1. vapor-phase conversion of RhCl(PF3)2 into RhH(NH2)Cl(PF3)2 via NH3 oxidative addition: PW6B95-D3(BJ)//ωB97X-D3(BJ) (remark: the same calculation in ωB97M-V missed its lab check on transition metals' reaction enthalpies) reaction enthalpy at 298 K 28.3 kJ/mol
2. a-Ta2O5 (4.7 OH/nm²), reaction MoOCl4 → MoOCl3* + Cl* (with one of the surface's O pulled off it and onto the Mo), surface cell area 1.27 nm²: HSE06-D3(BJ)//r²SCAN+rVV10 (remark: r2SCAN+rVV10 missed its lab check on barriers; a lower path may exist; includes a surface proton's move; one patch of a glass that a learned potential made; the slab has a lower form) activation barrier (from the adsorbed state) 0.32 eV
3. beta-Si3N4, Al-on-Si substitution complexed with Si on the N site, charge +2, C1 symmetry, local vibrational mode: the highest of 3, mostly of atoms other than the defect's Al, in a phonon gap: r2SCAN (remark: its lab check passed, but had no case like this) harmonic wavenumber 816 cm-1, harmonic wavenumber (¹⁵N in place of ¹⁴N at an N 2.06 Å from the defect's Al) 804 cm-1
4. (111)-oriented CoSi2 with a bare surface ending in the atomic planes Si, Co, Si, Si atom (in CH3Cl2Si; bonded to C and 2 Cl, and to Co of the surface) of reacted SiMeCl3 (split into CH3Cl2Si (on Co and Si) and Cl (on Co and Si)), surface coverage 0.91 nm⁻²: PBEsol ΔSCF on r²SCAN+rVV10 geometries (remark: its lab check passed, but had no case like this; other products may be lower) core-level Si 2p3/2 binding energy (from the Fermi level, calibrated to one measured line) 101.05 eV, core-level Si 2p3/2 binding-energy shift (relative to the substrate's own line) 1.47 eV